Calculated properties

| Formula | Symmetry | System | Theory | Remark | Result |
|---|---|---|---|---|---|
| Ba2Bi2O2Te3 | C2/m | (010) surface plane, 6.5 Å thick film | hybrid DFT (HSE06) | doubtful | work function 4.14 eV |
| AgCu2I4 | I-4 | Te substituting for I, 1 in 20 | r²SCAN+SOC | doubtful: it includes the strain energy of another functional's geometry | substitution energy 1.08 eV |
| TaPt2SSe5 | P3m1 | neutral tantalum self-interstitial, 36-atom supercell, referenced to the pure elements | DFT (LDA) | doubtful: it includes the strain energy of another functional's geometry | formation energy 0.01 eV |
| barium lanthanum aluminum oxide BaLaAl2O6 | P4/mmm | - | DFT-PBEsol | - | computed band gap 0.00 eV |
| AlB2 (aluminium diboride) | - | (11-20)-oriented slab, roughly 8 Å in thickness, outermost Al sites occupied by Sc | DFT-PBEsol | - | density of states within about 0.2 eV of the Fermi level 0.249 states/eV per atom |
| Sc3PTe | P21/m | (010) surface plane, 7.8 Å thick film | DFT-PBEsol | - | surface energy 1.38 J/m² |
| Ir-Rh compound Ir5Rh4 | I4/mmm | (100) surface plane, 4.0 Å thick film | DFT (r2SCAN) | - | mean distance to the nearest neighbour 2.534 Å; distance between the film's outermost nuclei 2.486 Å; shortest distance between two atoms 2.463 Å |
| iron arsenide Fe3As | P63/mmc | (0001) surface plane, 4.2 Å thick film | hybrid DFT (HSE06) | - | work function 4.40 eV |
| ordered Ge0.5625Si0.4375 | Pmm2 | neutral silicon monovacancy (site 4 of 7), 32-atom cell, Ge-rich growth conditions | DFT-PBEsol | - | formation energy 2.54 eV |
| silver mercury aluminum sulfide AgHg2AlS4 | I-42m | (100) surface plane, 14.4 Å thick film | r²SCAN+SOC | doubtful: it includes the strain energy of another functional's geometry | surface energy 0.39 J/m² |
| ordered Hf0.5Ti0.5I3 | P-31m | neutral argon in an interstitial position, 24-atom supercell, referenced to the pure elements | r²SCAN+rVV10 | doubtful: the cells may differ in a second way, such as a distortion that only some of them made, so their differences needn't come from the stated change | formation energy 1.17 eV |
| Hf4Zr3C2N5 | I4mm | phosphorus dopant on a nitrogen site (site 5 of 5), 20% P doping | DFT (r2SCAN) | - | density of states within about 0.4 eV of the Fermi level 0.276 states/eV per atom |
| AuRhGeSe4 | Imma | - | DFT (r2SCAN) | doubtful: the gap is so narrow that the bands may be inverted | mean electron effective mass 0.25 electron masses |
| barium manganese phosphide BaMnP | P4/nmm | - | DFT-PBEsol | - | computed band gap 0.00 eV |
| CaRu2BGe2 | P4/mmm | neutral calcium-on-ruthenium antisite, 24-atom supercell | rMGGAC | - | density of states within about 0.4 eV of the Fermi level 0.285 states/eV per atom |
| RuB | P-6m2 | - | DFT-PBEsol | - | density of states within about 0.4 eV of the Fermi level 0.298 states/eV per atom |
| Fe3Pt5 | C2/c | Al substituting for Fe (next to 4 Fe and 8 Pt), 1 in 12 | DFT (r2SCAN) | - | density of states within about 0.4 eV of the Fermi level 0.574 states/eV per atom; spin polarisation near the Fermi level -44.06 %; net spin moment of the cell 42.85 μB; largest spin moment on one atom 3.418 μB |
| CaAsN | P21/m | - | DFT (r2SCAN) | - | computed gap between filled and empty levels 0.000 eV |
| Ta-Nb-Ir compound TaNb14Ir | Cmmm | neutral niobium monovacancy (site 6 of 6), 32-atom supercell | DFT (r2SCAN) | - | density of states within about 0.4 eV of the Fermi level 1.109 states/eV per atom |
| Co-Cu-Sn compound CoCuSn4 | - | (11-20)-oriented slab, slab thickness ca. 9 Å, Miller indices {110} in the underlying cubic lattice, Ag substitution at the outermost Sn positions | DFT-PBEsol | - | net magnetic moment 0.10 μB per atom |
| strontium platinum copper arsenide SrPtCuAs2 | P4/nmm | - | hybrid DFT (HSE06) | - | computed band gap 0.00 eV |
| zirconium vanadium carbide ZrV3C4 | R-3m | boron dopant on a carbon site (next to 6 V), 1 out of 16 | DFT (r2SCAN) | - | density of states within about 0.4 eV of the Fermi level 0.424 states/eV per atom |
| As3Se4 | R-3m | two-dimensional structure, layer count 1 | vdW-DF3-opt1 | - | density of states within about 0.2 eV of the Fermi level 0.401 states/eV per atom |
| In2AlNAs2 | P3m1 | (11-20) surface plane, 3.9 Å thick film | hybrid DFT (HSE06) | - | computed smallest direct gap 2.488 eV |